Calculations on La$_{3}$AlTe$_{6}$ (Cmc2$_{1}$, #36) with r2SCAN+rVV10 yield a mean Bader charge (La) of 1.74 e, a mean Bader charge (Al) of 1.99 e and a mean Bader charge (Te) of -1.20 e.
Calculations on BaPd2Zn (Pmmn) with r2SCAN meta-GGA yield a mean Bader charge (Ba) of 1.25 e, a mean Bader charge (Pd) of -0.71 e and a mean Bader charge (Zn) of 0.17 e.
With r2SCAN meta-GGA, we obtain for Tl$_{2}$MoO$_{2}$F$_{4}$ (Ama2, #40) a mean Bader charge (Tl) of 0.90 e, a mean Bader charge (Mo) of 2.93 e, a mean Bader charge (O) of -0.90 e and a mean Bader charge (F) of -0.73 e.
Calculations on cadmium metagermanate (C2/c, #15) with r2SCAN meta-GGA yield a mean Bader charge (Cd) of 1.38 e, a mean Bader charge (Ge) of 2.45 e and a mean Bader charge (O) of -1.28 e.
With r2SCAN+rVV10, we obtain for C$_{5}$H$_{4}$O$_{4}$ (Cmcm, #63) a mean Bader charge (C) of 0.61 e, a mean Bader charge (H) of 0.13 e and a mean Bader charge (O) of -0.89 e.
Calculations on TaNbMn$_{4}$ (P$\bar{3}$m1, #164) with r2SCAN meta-GGA yield a mean Bader charge (Ta) of 0.56 e, a mean Bader charge (Nb) of 0.64 e and a mean Bader charge (Mn) of -0.30 e.
With r2SCAN meta-GGA, we obtain for Hf2Ti3Si4 (P21/c) a mean Bader charge (Hf) of 1.42 e, a mean Bader charge (Ti) of 1.20 e and a mean Bader charge (Si) of -1.61 e.
With r2SCAN meta-GGA, we obtain for SrCdB$_{2}$O$_{5}$ (C2/c, #15) a mean Bader charge (Sr) of 1.67 e, a mean Bader charge (Cd) of 1.38 e, a mean Bader charge (B) of 2.40 e and a mean Bader charge (O) of -1.57 e.
With r2SCAN meta-GGA, we obtain for TaNiAu (Imm2) a mean Bader charge (Ta) of 1.33 e, a mean Bader charge (Ni) of -0.35 e and a mean Bader charge (Au) of -0.99 e.
Calculations on Y3Ir2Ga9 (Immm) with r2SCAN meta-GGA yield a mean Bader charge (Y) of 1.63 e, a mean Bader charge (Ir) of -1.35 e and a mean Bader charge (Ga) of -0.24 e.
With r2SCAN+rVV10, we obtain for FrICl2 (R-3m, #166) a mean Bader charge (Fr) of 0.88 e, a mean Bader charge (I) of 0.29 e and a mean Bader charge (Cl) of -0.59 e.
Calculations on intermetallic IrBi4 (I4_1/a, #88) with r2SCAN+rVV10 yield a mean Bader charge (Ir) of -0.98 e and a mean Bader charge (Bi) of 0.24 e.
Calculations on Au$_{2}$Al (Cmc2$_{1}$, #36) with r2SCAN meta-GGA yield a mean Bader charge (Au) of -0.97 e and a mean Bader charge (Al) of 1.94 e.
Calculations on Ta$_{2}$Co$_{2}$InSb (I$\bar{4}$2d, #122) with r2SCAN meta-GGA yield a mean Bader charge (Ta) of 1.20 e, a mean Bader charge (Co) of -1.03 e, a mean Bader charge (In) of -0.06 e and a mean Bader charge (Sb) of -0.27 e.
Calculations on Y$_{3}$Ni$_{2}$Al$_{6}$ (Im$\bar{3}$m, #229) with r2SCAN meta-GGA yield a mean Bader charge (Y) of 1.41 e, a mean Bader charge (Ni) of -2.49 e and a mean Bader charge (Al) of 0.18 e.
Calculations on ScRh$_{2}$Sb (P4/mmm, #123) with r2SCAN meta-GGA yield a mean Bader charge (Sc) of 1.61 e, a mean Bader charge (Rh) of -0.83 e and a mean Bader charge (Sb) of 0.04 e.
Calculations on LiNbSeS (P$\bar{3}$m1, #164) with r2SCAN meta-GGA yield a mean Bader charge (Li) of 0.89 e, a mean Bader charge (Nb) of 1.43 e, a mean Bader charge (Se) of -1.10 e and a mean Bader charge (S) of -1.22 e.
With r2SCAN meta-GGA, we obtain for BaLa$_{2}$Ag$_{2}$Sn$_{2}$ (R$\bar{3}$m, #166) a mean Bader charge (Ba) of 1.31 e, a mean Bader charge (La) of 1.11 e, a mean Bader charge (Ag) of -0.77 e and a mean Bader charge (Sn) of -1.00 e.
Calculations on Cs$_{2}$MnVBr$_{6}$ (Fm$\bar{3}$m, #225) with r2SCAN+U+rVV10 yield a mean Bader charge (Cs) of 0.85 e, a mean Bader charge (Mn) of 1.39 e, a mean Bader charge (V) of 1.36 e and a mean Bader charge (Br) of -0.74 e.
Calculations on La2Pd6Sn (P-3m1) with r2SCAN meta-GGA yield a mean Bader charge (La) of 1.59 e, a mean Bader charge (Pd) of -0.59 e and a mean Bader charge (Sn) of 0.38 e.
With r2SCAN meta-GGA, we obtain for CuAg8Ga2 (C2/m) a mean Bader charge (Cu) of 0.12 e, a mean Bader charge (Ag) of -0.08 e and a mean Bader charge (Ga) of 0.25 e.
Calculations on Ca$_{2}$Ni$_{4}$AlSi$_{3}$ (P$\bar{4}$m2, #115) with r2SCAN meta-GGA yield a mean Bader charge (Ca) of 1.38 e, a mean Bader charge (Ni) of -0.98 e, a mean Bader charge (Al) of 1.65 e and a mean Bader charge (Si) of -0.17 e.
Calculations on In2NpSbO8 (Cmmm) with r2SCAN meta-GGA yield a mean Bader charge (In) of 2.04 e, a mean Bader charge (Np) of 2.73 e, a mean Bader charge (Sb) of 3.08 e and a mean Bader charge (O) of -1.24 e.
With r2SCAN+rVV10, we obtain for C$_{5}$H$_{13}$N$_{3}$O$_{4}$S (P$\bar{1}$, #2) a mean Bader charge (C) of 0.66 e, a mean Bader charge (H) of 0.43 e, a mean Bader charge (O) of -1.29 e, a mean Bader charge (N) of -1.33 e and a mean Bader charge (S) of 0.17 e.
With r2SCAN+rVV10, we obtain for Tl3PbBr5 (P212121) a mean Bader charge (Tl) of 0.68 e, a mean Bader charge (Pb) of 1.20 e and a mean Bader charge (Br) of -0.65 e.
With r2SCAN meta-GGA, we obtain for IrPtGa$_{2}$ (P4/mmm, #123) a mean Bader charge (Ir) of -0.90 e, a mean Bader charge (Pt) of -0.76 e and a mean Bader charge (Ga) of 0.83 e.
With r2SCAN+rVV10, we obtain for Li2AgSbSe4 (I-4) a mean Bader charge (Li) of 0.88 e, a mean Bader charge (Ag) of 0.32 e, a mean Bader charge (Sb) of 1.24 e and a mean Bader charge (Se) of -0.83 e.
Calculations on BaSF (C2/m, #12) with r2SCAN meta-GGA yield a mean Bader charge (Ba) of 1.61 e, a mean Bader charge (S) of -0.76 e and a mean Bader charge (F) of -0.85 e.
Calculations on ThVN3 (P1) with r2SCAN meta-GGA yield a mean Bader charge (Th) of 2.52 e, a mean Bader charge (V) of 1.99 e and a mean Bader charge (N) of -1.50 e.
With r2SCAN+rVV10, we obtain for zirconium disulfide (I4/m, #87) a mean Bader charge (Zr) of 2.21 e and a mean Bader charge (S) of -1.10 e.
With r2SCAN meta-GGA, we obtain for Nb$_{5}$Ni (Cmmm, #65) a mean Bader charge (Nb) of 0.19 e and a mean Bader charge (Ni) of -0.94 e.
With r2SCAN+rVV10, we obtain for BaCaNi (C2/m) a mean Bader charge (Ba) of 0.78 e, a mean Bader charge (Ca) of 0.56 e and a mean Bader charge (Ni) of -1.34 e.